Simulation summary

Compound & Symmetry & Case & Functional & Remark & Result & expt. \\
\hline
Ba2LaCu2InO7 & Pmm2 & - & WC & doubtful: it includes the strain energy of another functional's geometry & ΔEf -2.00 eV per atom & - \\
TiSn2S4Se2 & P-3m1 & -0.8% (0001) biaxial strain & PBE+D3(BJ) & doubtful: the gap is so narrow that the bands may be crossed or inverted & computed VBM–CBM gap 0.12 eV & - \\
CuAu-I ordered InGaAs2 & - & - & HSE06 & - & computed smallest valence-to-conduction band gap at the same k-point 0.713 eV & Ga0.5In0.5As (alloy, F-43m): band gap = 0.72 eV (polycrystal, 300 K, direct, n = 5e16 to 2.5e18 cm-3, photoconductivity) \\
Ga3AlP4 & Cm & -2% biaxial strain in the (010) plane & SevenNet-0 (machine-learned potential) & - & energy relative to the unstrained structure 6.349 meV/atom; avg. in-plane stress (+ = tension) -2.503 GPa & - \\